Task: estimate the GGA-PBEsol result for CuCNSe (R3m).
Answer: θD^el 253.3 K

Task: estimate the LDA result for W2NiAl3 (R-3m).
Answer: ΔHf -0.3 eV/atom